Formula, Symmetry, Method, Formation energy [eV/atom]
Fe3Li2F8, P-1, HSE06, -2.72